TlIO₃ (R3m), I_Tl×, supercell size: 45 atoms, reference: pure elements by AM05 (remark: doubtful: it includes the strain energy of another functional's geometry) => formation energy 3.47 eV
ordered Sr₀.₂₅Ca₀.₇₅Zn₂ (Cm), Nᵢ×, supercell size: 36 atoms, reference: pure elements by MACE-MPA-0 (machine-learned potential) => formation energy -0.17 eV
Hf₂ZrCo₂Si₃ (Cmcm), Vac_Si× (next to 2 Co, 4 Hf and 3 Zr), supercell size: 48 atoms, reference: pure elements by hybrid DFT (HSE06) (remark: doubtful: it includes the strain energy of another functional's geometry) => formation energy 4.15 eV
Ga8AsSb7 (Amm2), neutral Ga interstitial, 32-atom cell, from the pure elements by hybrid DFT (HSE06) (remark: doubtful: it includes the strain energy of another functional's geometry) => formation energy 2.23 eV
Y₄Ag (I4/m), Vac_Ag×, 25-atom supercell, Ag-rich conditions by PET-OMAD-S (machine-learned potential) => formation energy 1.22 eV
GaBPSb (Cm), neutral B vacancy (site 3 of 3), 24-atom cell, from the pure elements by DFT (r2SCAN) => formation energy 0.33 eV
Mg₇InSn₂ (I4/mmm), Mg_Sn×, supercell size: 30 atoms, reference: pure elements by DFT (r2SCAN) => formation energy 1.73 eV
HfTi₅N₆ (P4/mmm), Ti_Hf×, supercell size: 48 atoms, reference: pure elements by SOGGA (remark: doubtful: it includes the strain energy of another functional's geometry) => formation energy 0.08 eV
Fe₄CoAl (P4/mmm), Fe_Al×, supercell size: 24 atoms, reference: pure elements by DFT (r2SCAN) => formation energy 0.21 eV
CsLiCdO₂ (C2/m), Hᵢ×, supercell size: 30 atoms, reference: pure elements by DFT (PBEsol) => formation energy 0.63 eV
PtNi3Al4 (I4/mmm), neutral Pt vacancy, 32-atom cell, from the pure elements by DFT (r2SCAN) => formation energy 2.09 eV
ordered Sn₀.₅Ge₀.₅ (R3m), Vac_Sn× (site 4 of 7), 42-atom supercell, Sn-rich conditions by DFT (r2SCAN) => formation energy 1.18 eV
V₁₀Ge₇ (P3̄1m), neutral vanadium antisite on the Ge site (6-fold site), 34-atom supercell, V-rich conditions by DFT (PBEsol) => formation energy 0.71 eV
PbO (I4/m), Vac_O×, 24-atom supercell, Pb-rich conditions by DFT (LDA) (remark: doubtful: it includes the strain energy of another functional's geometry) => formation energy 1.07 eV
Mg2Cd2Se3Te (Cm), neutral Cd interstitial, 32-atom cell, from the pure elements by GAM (remark: doubtful: it includes the strain energy of another functional's geometry) => formation energy 2.95 eV
DyAl3C3 (P63/mmc), neutral C vacancy (5-fold site), 42-atom cell, from the pure elements by DFT (r2SCAN) (remark: doubtful: it includes the strain energy of another functional's geometry) => formation energy 1.78 eV